Calculated properties

## Ti2NbVO8 in P1, Pb substituting for Ti (site 2 of 2), 1 in 6
HSE06 results
theoretical energy gap between occupied and unoccupied states: 1.446 eV
total magnetic moment per cell: 4 Bohr magnetons
largest atomic spin magnetic moment: 1.294 Bohr magnetons